With DFT-r2SCAN, we obtain for CaBe$_{2}$N$_{2}$ in No. 127 a crystal density of 2.69 g cm⁻³, an energy relative to the most stable decomposition products of 21 meV atom⁻¹ and an E$_{coh}$ of 5.10 eV atom⁻¹. With DFT-r2SCAN, we obtain for perovskite SrIrO$_{3}$ (100) in No. 62 a surface energy σ of 1.13 J/m². With HSE06, as a correction to r²SCAN+rVV10, we obtain for Na$_{2}$SrTeI$_{2}$ (010) in No. 72 (against: InP) an E$_{vac}$ − E$_{VBM}$ (HSE06) of 5.32 eV and a HSE06 electron affinity of 1.69 eV. Calculations on Cd$_{3}$Te$_{2}$Cl$_{2}$ in No. 137 with r²SCAN+rVV10 yield an average volume per atom of 30.1 A^3/atom.